r2SCAN predicts that a (100)-oriented Ra2InSb2F surface (P4_2/mcm) (remark: may be polar) has a surface energy of 0.6 J/m².
r2SCAN predicts that W3Al (P4/nmm) has a bulk modulus of 250 GPa.
r²SCAN+rVV10 predicts that CuIn2VSe4 (C2) has a magnetic moment of 0.0 μB per atom.
r²SCAN+rVV10 predicts that a (110)-oriented cubic indium mononitride surface has a surface energy of 1.7 J/m².
r²SCAN+rVV10 gives RbTaW4S10 (Amm2) a formation energy of -1.1 eV per atom.
LDA gives Ta3WSe8 (Cm) (compare: mixture) a volume in LDA of 20.28 Å³ per atom, a formation energy in LDA of -0.781 eV per atom and a largest moment on an atom in LDA of 0.00 μB.
r2SCAN predicts that Ti5Ta3N8 (Im-3m) has a shear modulus of 182 GPa and a Young's modulus of 456 GPa.
r2SCAN predicts that Ba3Lu2O5Cl2 (I4/mmm) has a density of 6.46 g/cm³, an energy above competing phases of -10 meV/atom and a cohesive energy of 5.98 eV/atom.
r2SCAN gives a (110)-oriented Ti2Ir2SnTe surface (I-42d) an ionization energy of 4.3 eV.
r²SCAN+rVV10 predicts that In4GaAs5 (R3m) has a formation energy of -0.4 eV per atom.
PBEsol predicts that ScNi4Sb2 (P4_2/mnm) has a shear modulus of 46 GPa and a Young's modulus of 125 GPa.
PBEsol predicts that Zr15WO9N16 (R3) has a bulk modulus of 207 GPa.
r2SCAN gives LiPt3Si6 (Immm) a shear modulus of 29 GPa and a Young's modulus of 81 GPa.
r2SCAN predicts that CuCo2IrTe6 (P-31m) has a volume of 22 Å³ per atom.
r2SCAN gives W3MoC4 (Fmm2) a magnetic moment of 0.0 μB per atom.
r2SCAN gives Sr4Sm4Ga3AlO16 (P1) a holes' distance to the next band at their edge of 0.07 eV.